1. (2×2)-O/Ir(111), O at 1/4 monolayer in fcc threefold hollows, reaction Pt(MeCp)Me3 → Pt(MeCp)Me2* + Me* (dissociative adsorption), surface cell area 1.02 nm²: rev-vdW-DF2//r2SCAN+rVV10 (remark: not checked against measurements) energy of adsorption before reaction, with negative values for bound states -1.02 eV, reaction energy relative to the separated reactants -2.06 eV
2. a Si vacancy near the interface of Si2N2O on Si(001), 5.2 Å into the Si from interface 1, at a site bonded to 4 Si: DFT-HSE06 (remark: one site in one model; one charge is only metastable; a nearby site is lower; a lower state of another sort isn't counted; this method missed its lab check; includes rebonding) vertical CTL (+2 → +1) referenced to the Si VBM 0.07 eV, reorganization energy in the final charge state, q = +2 → +1 0.22 eV, vertical CTL (+1 → +2) referenced to the Si VBM -0.37 eV, reorganization energy in the final charge state, q = +1 → +2 0.22 eV, mass-weighted structural difference between the equilibrium geometries in charge states +2 and +1 12.2 amu^½ Å